formula, symmetry, system, method, remark, result
Sc-Zr-Cu compound ScZr4Cu, "P4/mmm, tetragonal", "(101) slab, 12.3 Å film", DFT (LDA), -, average DOS within approximately ±0.2 eV of the Fermi level 1.244 states/eV per atom
Mg-Ru-Pt-Sn compound Mg3Ru2PtSn3, "P-62m, hexagonal", "(10-10) slab, 12.9 Å film", DFT-r2SCAN, doubtful, average DOS within approximately ±0.2 eV of the Fermi level 0.505 states/eV per atom
Fe-Ni-Zn compound FeNiZn2, "P4/mmm, tetragonal", "(110) slab, 7.4 Å film", r²SCAN+rVV10, -, average DOS within approximately ±0.2 eV of the Fermi level 0.565 states/eV per atom; near-E_F spin polarization -36.78 %; maximum site-projected spin moment 2.931 μB
Cr2NbMoN4 (chromium niobium molybdenum nitride), "P3m1, trigonal", -, DFT-r2SCAN, -, average DOS within approximately ±0.2 eV of the Fermi level 0.487 states/eV per atom; polycrystalline shear modulus in the Voigt-Reuss-Hill approximation 223.3 GPa; Young's modulus (Voigt–Reuss–Hill average) 552.2 GPa; C11 604.4 GPa; C12 195.7 GPa; C13 192.9 GPa